Computed values

* ScRhPtGa in I-4m2: r2SCAN meta-GGA intensity reflection coefficient at 450 nm 48 %, intensity reflection coefficient at 550 nm 53 %, intensity reflection coefficient at 633 nm 55 %, intensity reflection coefficient at 650 nm 56 %
* Fe5CoRh2 in I4/mmm: r2SCAN meta-GGA intensity reflection coefficient at 450 nm 58 %, intensity reflection coefficient at 550 nm 56 %, intensity reflection coefficient at 633 nm 53 %, intensity reflection coefficient at 650 nm 53 %